Simulation summary

Task: estimate the DFT (r2SCAN) result for a periodically ordered alloy containing 1 Sn_Si per 32 Si lattice sites in elemental silicon (Fd-3m, cubic) (cell formula Si31Sn, SG I-43m, charge 0).
Answer: lattice constant a_avg expressed for the parent unit cell 5.473 Å and ΔV per Sn atom vs. the undoped host 12.0 Å^3

Q: What does RPBE give for a periodically ordered alloy containing 1 P_As per 4 As lattice sites in gallium monoarsenide (F-43m, cubic) (cell formula Ga4As3P, SG P-43m, charge 0)?
A: The lattice constant a_avg expressed for the parent unit cell is 5.741 Å.